Calculated properties

Calculations on a cubic Ca(110)/skutterudite IrSb3(110) stack with r2SCAN+rVV10 yield a shortest distance across of 2.67 Å.
Calculations on a cubic PdCu3(100)/tetragonal BaO2(001) stack with r2SCAN+rVV10 yield a shortest distance across of 2.02 Å and an interface dipole of -0.148 eV.